Simulation summary

[PET-OMat-S (machine-learned potential)] Fe10Co12AlIn (space group C2/m, monoclinic): shear sound speed (polycrystalline) = 3.104 km s⁻¹, Debye temperature from elastic constants = 453.3 K